Computed values

We ran harmonic transition-state theory on optB88-vdW//rev-vdW-DF2 on the reaction MoH(Cp)* → MoH* + (Cp)* on Si-terminated tetragonal MoSi2(112) (remark: the same calculation in rev-vdW-DF2 missed its lab check on barriers; no saddle, and the path may rise further) and found that its lg(k_fwd/s⁻¹) at 200 °C is -3.3, its lg(k_fwd/s⁻¹) at 300 °C is -0.4 and its lg(k_fwd/s⁻¹) at 400 °C is 1.5.

When the surface step Al(CH3)2* + ScI3* → Al(CH3)2I* + ScI2* on the Al/Sc-terminated (111) face of Al3Sc is calculated with harmonic transition-state theory on optB88-vdW//rev-vdW-DF2 (remark: the same calculation in rev-vdW-DF2 missed its lab check on barriers; the saddle is only one stage's, and another may be higher; the barrier may be too low, as DFT didn't follow the whole path; DFT didn't follow the whole path), the log10(kf/s⁻¹) at 200 °C, per site at unit coverages is 2.7, the log10(kf/s⁻¹) at 300 °C, per site at unit coverages is 4.6, the log10(kf/s⁻¹) at 400 °C, per site at unit coverages is 6.0 and the log10 of the site-normalized backward rate constant in s⁻¹ at unit coverages, 300 °C is 13.1.

We ran harmonic transition-state theory on r²SCAN+rVV10//rev-vdW-DF2 on the loss of one H atom from adsorbed SiHCl2 to the Mo(110) surface, leaving SiCl2* and H* (remark: the same calculation in rev-vdW-DF2 missed its lab check on barriers; further bonds break past the saddle) and found that its lg(k_fwd/s⁻¹) at 200 °C is 12.6, its lg(k_fwd/s⁻¹) at 300 °C is 12.8, its lg(k_fwd/s⁻¹) at 400 °C is 12.9 and its log10 of the site-normalized backward rate constant in s⁻¹ at unit coverages, 300 °C is 10.6.

We ran harmonic transition-state theory on RPBE//rev-vdW-DF2 on the reaction Me-amd* + H2O2* → HMe-amd* + OOH* on Ir(111) (HMe-amd: N,N'-dimethylacetamidine, Me-amd: N,N'-dimethylacetamidinate) and found that its log10(kf/s⁻¹) at 200 °C, per site at unit coverages is 6.6, its log10(kf/s⁻¹) at 300 °C, per site at unit coverages is 7.5 and its log10(kf/s⁻¹) at 400 °C, per site at unit coverages is 8.1.

We ran harmonic transition-state theory on RPBE//rev-vdW-DF2 on the splitting of surface-bound C2H2 into 2 surface-bound CH fragments on silicon-terminated CoSi2(111) (remark: the saddle has no imaginary mode on a rigid slab) and found that its lg(k_fwd/s⁻¹) at 200 °C is -7.1, its lg(k_fwd/s⁻¹) at 300 °C is -3.5, its lg(k_fwd/s⁻¹) at 400 °C is -1.0, its log10 of the site-normalized backward rate constant in s⁻¹ at unit coverages, 300 °C is 13.1 and its log10 γ at 300 °C, γ = reaction probability per gas-surface collision is -5.3.

We ran harmonic transition-state theory on RPBE//rev-vdW-DF2 on SiH3Cl* → SiH2Cl* + H* on the Si-terminated tetragonal WSi2(112) surface (remark: the saddle is mainly another motion than the bond's breaking; the reactant is unbound in this method, so this means little) and found that its lg(k_fwd/s⁻¹) at 200 °C is 8.8, its lg(k_fwd/s⁻¹) at 300 °C is 9.2 and its lg(k_fwd/s⁻¹) at 400 °C is 9.5.

When ZnCl* + H* → Zn* + HCl* on the Ru(0001) surface is calculated with harmonic transition-state theory on r²SCAN+rVV10//rev-vdW-DF2 (remark: the same calculation in rev-vdW-DF2 missed its lab check on barriers), the log10(kf/s⁻¹) at 200 °C, per site at unit coverages is -5.3, the log10(kf/s⁻¹) at 300 °C, per site at unit coverages is -2.0, the log10(kf/s⁻¹) at 400 °C, per site at unit coverages is 0.4 and the log10 of the site-normalized backward rate constant in s⁻¹ at unit coverages, 300 °C is 11.3.

When the reaction CHOH* → COH* + H* on Rh(211) is calculated with harmonic transition-state theory on r²SCAN+rVV10//rev-vdW-DF2 (remark: the same calculation in rev-vdW-DF2 missed its lab check on barriers; no saddle, as the path falls straight to the products; the slab's lower magnetic state isn't used), the lg(k_fwd/s⁻¹) at 200 °C is 10.3, the lg(k_fwd/s⁻¹) at 300 °C is 10.9, the lg(k_fwd/s⁻¹) at 400 °C is 11.3 and the log10 of the site-normalized backward rate constant in s⁻¹ at unit coverages, 300 °C is 4.8.

When chlorine-assisted abstraction Si2H6* + Cl* → SiH3SiH2* + HCl* on Ni-terminated δ-Ni2Si(100) (axes b < a < c) is calculated with harmonic transition-state theory on RPBE//rev-vdW-DF2, the log10(kf/s⁻¹) at 200 °C, per site at unit coverages is -0.1, the log10(kf/s⁻¹) at 300 °C, per site at unit coverages is 2.2 and the log10(kf/s⁻¹) at 400 °C, per site at unit coverages is 3.9.

We ran harmonic transition-state theory on RPBE//rev-vdW-DF2 on the conversion of adsorbed NH3 and adsorbed bromine into adsorbed NH2 and adsorbed HBr on N/Ti-terminated TiN(100) (remark: freeing the products takes more than this barrier; a lower minimum lies just before the saddle; no saddle was found on the path; a reactant or product has no intact minimum) and found that its log10(kf/s⁻¹) at 200 °C, per site at unit coverages is -5.7, its log10(kf/s⁻¹) at 300 °C, per site at unit coverages is -2.2 and its log10(kf/s⁻¹) at 400 °C, per site at unit coverages is 0.2.

When the dissociation of C2H5* into CH3CH* and H* on the Si-terminated TiSi(210) surface (lattice parameters b < c < a) is calculated with harmonic transition-state theory on r²SCAN+rVV10//rev-vdW-DF2 (remark: the same calculation in rev-vdW-DF2 missed its lab check on barriers; the barrier may be too low, as DFT didn't follow the whole path), the lg(k_fwd/s⁻¹) at 200 °C is 6.7, the lg(k_fwd/s⁻¹) at 300 °C is 7.7, the lg(k_fwd/s⁻¹) at 400 °C is 8.4 and the log10 of the site-normalized backward rate constant in s⁻¹ at unit coverages, 300 °C is 5.0.

We ran harmonic transition-state theory on RPBE//rev-vdW-DF2 on the reaction TiCpCl* → TiCl* + (Cp)* on Si-terminated C49-TiSi2(021) (axes a < c < b) (remark: the surface itself rearranges; the barrier may be far too high, as the path may not begin at the reactant's lowest pose; DFT didn't follow the whole path) and found that its lg(k_fwd/s⁻¹) at 200 °C is 3.2, its lg(k_fwd/s⁻¹) at 300 °C is 5.0 and its lg(k_fwd/s⁻¹) at 400 °C is 6.3.

When the reaction Pt(CH3)2(Cp)* → Pt(CH3)(Cp)* + CH3* on Si-terminated PtSi(011) (axes b < a < c) is calculated with harmonic transition-state theory on rev-vdW-DF2 (remark: this method missed its lab check on barriers; the barrier may be far too high, as the path may not begin at the reactant's lowest pose), the lg(k_fwd/s⁻¹) at 200 °C is 5.6, the lg(k_fwd/s⁻¹) at 300 °C is 7.0 and the lg(k_fwd/s⁻¹) at 400 °C is 7.9.

We ran harmonic transition-state theory on optB88-vdW//rev-vdW-DF2 on the reaction SiCl(CH3)3* → Si(CH3)3* + Cl* on Co(0001) (remark: the same calculation in rev-vdW-DF2 missed its lab check on barriers) and found that its lg(k_fwd/s⁻¹) at 200 °C is 4.7, its lg(k_fwd/s⁻¹) at 300 °C is 5.9, its lg(k_fwd/s⁻¹) at 400 °C is 6.8, its log10 of the site-normalized backward rate constant in s⁻¹ at unit coverages, 300 °C is 0.1 and its log10 γ at 300 °C, γ = reaction probability per gas-surface collision is -4.6.

When splitting of SiHCH3* into co-products CH3* and SiH* on the (110) face of tungsten is calculated with harmonic transition-state theory on optB88-vdW//rev-vdW-DF2 (remark: the same calculation in rev-vdW-DF2 missed its lab check on barriers), the lg(k_fwd/s⁻¹) at 200 °C is 1.1, the lg(k_fwd/s⁻¹) at 300 °C is 3.0, the lg(k_fwd/s⁻¹) at 400 °C is 4.4 and the log10 of the site-normalized backward rate constant in s⁻¹ at unit coverages, 300 °C is 3.5.

We ran harmonic transition-state theory on optB88-vdW//rev-vdW-DF2 on SiClF(a) → SiCl(a) + F(a) on the (110) face of CsCl-prototype RuSi terminated by both Ru and Si (remark: the same calculation in rev-vdW-DF2 missed its lab check on barriers) and found that its lg(k_fwd/s⁻¹) at 200 °C is 5.1, its lg(k_fwd/s⁻¹) at 300 °C is 6.4, its lg(k_fwd/s⁻¹) at 400 °C is 7.3 and its log10 of the site-normalized backward rate constant in s⁻¹ at unit coverages, 300 °C is 11.7.